Formula; Symmetry; System; Theory; Remark; ²⁷Al isotropic hyperfine coupling constant [MHz]; ²⁷Al anisotropic hyperfine constant b (A∥ = a + 2b) [MHz]
wurtzite AlN; P63mc; Ge on Al's site next to O on N's site, charge -1, spin 1/2, about C1 symmetry, nucleus: Al with 4 N at 1.88 to 1.90 Å, 5.15 Å from the atom with the most spin; DD-PBE0 on HSE06 geometries; "this charge is never the stable one; the isotropic part lacks core polarization"; 16.0; 0.96
alpha-Al2O3; R-3c; Bi on Al's site, charge -1, spin 1/2, about C3 symmetry, nucleus: Al with 6 O at 1.85 to 2.00 Å, 4.65 Å from the atom with the most spin, mean of 3 alike; DD-PBE0 on HSE06 geometries; the isotropic part lacks core polarization; 6.91; 0.60